formula	space group	system	functional	remark	result
Cd2Sn2AsSb3	C2	-	HSE06	-	formation energy -0.11 eV/atom
Tl4BiSb3	I4/mmm	on the lattice of In4BiSb3	HSE06+D3(BJ)	without LO-TO splitting	highest zone-center phonon 110 cm-1